Crystal & Symmetry & System & Functional & Remark & Result \\
\hline
SnSi9 & R3m & +1.5% shear strain between [11-20] and [0001] & PET-MAD-S 1.6 (machine-learned potential) & - & energy relative to the unstrained cell 0.710 meV/atom; shear stress 0.658 GPa \\
Ba3Si4 & P42/mnm & +0.75% biaxial strain in the (110) plane & GGA-PBEsol & - & energy relative to the unstrained cell 0.640 meV/atom; mean in-plane stress, positive in tension 0.522 GPa \\
MnCoPt3Ni3 & P-4m2 & -2.25% biaxial strain in the (001) plane, other dimensions held & PET-OMat-S (machine-learned potential) & - & energy relative to the unstrained cell 15.39 meV/atom; mean in-plane stress, positive in tension -7.480 GPa \\
Ag2 Al3 Ni1 & P4/mmm, No. 123 & -0.75% biaxial strain in the (001) plane & PET-OMat-S (machine-learned potential) & - & energy relative to the unstrained cell 0.415 meV/atom; mean in-plane stress, positive in tension -0.543 GPa \\
Cd2 Ge1 O6 Si1 & R3, No. 146 & +2.4% uniaxial strain along [0001] & PET-OMat-S (machine-learned potential) & - & energy relative to the unstrained cell 3.648 meV/atom; uniaxial stress, positive in tension 4.302 GPa \\
Pb3SnSe4 & P4/mmm & +0.8% uniaxial strain along [110] & GFN1-xTB (tight binding) & - & energy relative to the unstrained cell 1.423 meV/atom; uniaxial stress, positive in tension 2.247 GPa \\
Ba1 O6 Pb1 Zr2 & P4/mmm, No. 123 & -1.6% uniaxial strain along [001] & GGA-PBEsol & - & energy relative to the unstrained cell 3.580 meV/atom; uniaxial stress, positive in tension -4.991 GPa \\
Nb1 O6 Pb2 Ti1 & P4/mmm, No. 123 & +3.6% biaxial strain in the (110) plane & DFT-LDA & doubtful & energy relative to the unstrained cell 27.08 meV/atom \\
AlF3 & Pm-3m & -3% biaxial strain in the (001) plane, other dimensions held & r2SCAN meta-GGA & - & energy relative to the unstrained cell 28.86 meV/atom; mean in-plane stress, positive in tension -13.48 GPa \\
As1 Cl1 Mg2 & R3m, No. 160 & +2.25% uniaxial strain along [0001] & PW91 & - & energy relative to the unstrained cell 0.887 meV/atom; uniaxial stress, positive in tension 0.413 GPa \\
B1 In1 N2 & P4̄m2, No. 115 & +1% uniaxial strain along [110] & DFT-LDA & - & energy relative to the unstrained cell 0.677 meV/atom; uniaxial stress, positive in tension 2.229 GPa \\
Cr1 Hg1 S4 Sr2 & P4/mmm, No. 123 & +4.5% shear strain between [001] and [100] & MACE-MPA-0 (machine-learned potential) & - & energy relative to the unstrained cell -1.546 meV/atom; shear stress -0.030 GPa \\
Mg1 N4 Si2 Zn1 & Pc, No. 7 & +5.4% shear strain between [010] and [001] & PET-MAD-S 1.6 (machine-learned potential) & - & energy relative to the unstrained cell 11.04 meV/atom; shear stress 6.276 GPa \\
Be2 C1 & Fm3̄m, No. 225 & -2.25% uniaxial strain along [111], other dimensions held & PET-OMAD-S (machine-learned potential) & - & energy relative to the unstrained cell 5.083 meV/atom; uniaxial stress, positive in tension -11.17 GPa \\
vacancy-ordered double perovskite Cs₂SnI₆ & - & -1.5% uniaxial strain along [111] & PET-OMat-S (machine-learned potential) & - & energy relative to the unstrained cell 0.370 meV/atom; uniaxial stress, positive in tension -0.174 GPa \\
Al1 In3 N4 & R3m, No. 160 & +1.6% biaxial strain in the (0001) plane & GGA-PBE & - & energy relative to the unstrained cell 6.044 meV/atom; mean in-plane stress, positive in tension 4.162 GPa \\
YGa2AlN4 & Pm & -1.6% biaxial strain in the (001) plane & PET-OMat-S (machine-learned potential) & - & energy relative to the unstrained cell 5.299 meV/atom; mean in-plane stress, positive in tension -4.042 GPa \\
nevskite (BiSe) & P-3m1 & -2.4% biaxial strain in the (0001) plane, other dimensions held & SevenNet-l3i5+D3(BJ) (machine-learned potential) & - & energy relative to the unstrained cell 10.33 meV/atom; mean in-plane stress, positive in tension -2.502 GPa \\
Ruddlesden-Popper Sr₂TiO₄ & - & +2% biaxial strain in the (110) plane, other dimensions held & PET-OMat-S (machine-learned potential) & - & energy relative to the unstrained cell 9.774 meV/atom; mean in-plane stress, positive in tension 5.311 GPa \\
alpha-CsSnI₃ & - & +2.4% uniaxial strain along [111], other dimensions held & MACE-MPA-0 (machine-learned potential) & - & energy relative to the unstrained cell 1.894 meV/atom; uniaxial stress, positive in tension 0.504 GPa \\
Pb4 S3 Se2 Sn1 & I4mm, No. 107 & +1% uniaxial strain along [100] & PET-OMat-S (machine-learned potential) & - & energy relative to the unstrained cell 0.427 meV/atom; uniaxial stress, positive in tension 0.477 GPa \\
Cd4S3Se & P-43m & -1% uniaxial strain along [110] & Stillinger-Weber (force field) & - & energy relative to the unstrained cell 0.794 meV/atom; uniaxial stress, positive in tension -0.999 GPa \\
LaYAl2O6 & R32 & -0.75% biaxial strain in the (10-10) plane & MACE-MPA-0 (machine-learned potential) & doubtful: the cells may differ in a second way, such as a distortion that only some of them made, so their differences needn't come from the stated change & energy relative to the unstrained cell 0.070 meV/atom; mean in-plane stress, positive in tension -3.851 GPa \\
Al1 N5 Sc3 Y1 & Cm, No. 8 & -1% biaxial strain in the (010) plane & PET-OMat-S+D3(BJ) (machine-learned potential) & - & energy relative to the unstrained cell 2.976 meV/atom; mean in-plane stress, positive in tension -4.357 GPa \\